DFT results

## N at the asymmetric 82° grain boundary (-1 3 -2)/(-1 0 1) in C54 TiSi2, lowest arrangement found, 4.97 solute atoms per nm², with a the shortest axis and c the longest
DFT (r2SCAN) results
remark: the solute changed the boundary's structure; a lower structure may exist
shortest N-Si distance: 1.73 Å
mean Bader charge of the N solute atoms: -2.19 e
mean Voronoi volume of the N solute atoms: 10.8 Å³